DFT results

We ran DFT (r2SCAN) on the (11-20) face of BaCuSi in P-6m2 (12.3 Å thin film) and found that its surface energy γ is 0.8 J/m². We ran DFT (r2SCAN) on the (11-20) surface of Rh3NiAl6 in P3m1 (6.2 Å film) and found that its surface energy γ is 1.7 J/m². When the (10-10) face of Mg3CuAl3Ge2 in P-62m (11.6 Å thin film) is calculated with AM05 (remark: doubtful: it includes the strain energy of another functional's geometry), the surface energy γ is 0.9 J/m². We ran DFT (r2SCAN) on the (10-10) face of Sc3Ga4Ge2 in P-62m (11.9 Å thin film) and found that its surface energy γ is 0.9 J/m². We ran DFT (r2SCAN) on the (100) face of Sr2Pd2Bi3 in C2/m (5.3 Å thin film) and found that its surface energy γ is 0.4 J/m². When the (110) face of V3Au2 in I4/mmm (6.5 Å thin film) is calculated with PET-MAD-S 1.6 (machine-learned potential), the surface energy γ is 1.8 J/m². When the (100) face of Zr2Co2Al in P4/mbm (10.3 Å thin film) is calculated with SOGGA (remark: doubtful: it includes the strain energy of another functional's geometry), the surface energy γ is 2.3 J/m². We ran DFT (r2SCAN) on the (11-20) face of Sr6Pt2Pd in P-31m (11.0 Å thin film) and found that its surface energy γ is 0.6 J/m².